First-principles data

formula & space group & theory & result \\
\hline
Ti3FeS6 & P-31c & r2SCAN meta-GGA & largest spin moment within a sphere 3.38 μB; mean spin splitting in the top 1 eV of filled states 0.023 eV; mean spin splitting in the bottom 1 eV of empty states 0.014 eV; best other order less best altermagnet 6.3 meV per magnetic atom \\
NH4Be(NH3)F3·NH3 & P212121 & r²SCAN+rVV10 shifted to the HSE06 gap & onset of direct absorption at 1 per μm 7.16 eV; theoretical onset above band gap 0.20 eV; onset of direct absorption at 10 per μm 9.11 eV; direct absorption at 589 nm 0.00 per μm; efficiency of an ideal solar cell 0.5 μm thick by direct absorption 0.0 % \\
In3Ca9N2 & P-3m1 & r2SCAN meta-GGA & bulk modulus 39 GPa \\
C17H8Fe2O5 & P-1 & r²SCAN+rVV10 & distance to the next valence band 0.00 eV \\
CsSbSO4F2 & Pna21 & r2SCAN meta-GGA & mean Bader basin volume (Cs) 34.5 Å³; mean Bader basin volume (Sb) 19.8 Å³; mean Bader basin volume (S) 3.6 Å³; mean Bader basin volume (O) 16.6 Å³; mean Bader basin volume (F) 15.7 Å³ \\
Au2YSi2 & P4/nmm & r2SCAN meta-GGA & nearest neighbours (Au–Si) 2.41 Å; nearest neighbours (Y–Si) 3.16 Å \\
Rb3CoNO3Cl4 & Pnma & r²SCAN+U & electrons per atom (filled shells, Rb 4p) 6.0; band centre from the valence band top (filled shells, Rb 4p) -8.93 eV; electrons per atom (filled shells, Co 3d) 7.2; band centre from the valence band top (filled shells, Co 3d) -2.88 eV; electrons per atom (filled shells, N 2p) 1.8; band centre from the valence band top (filled shells, N 2p) -7.58 eV \\
NiAg2F8 & P21/c & r²SCAN+U & electron mass (at 29° from [101]) 0.78 m_e; electron mass (at 9° from [10−1]) 1.8 m_e; electron mass (along b) 22 m_e \\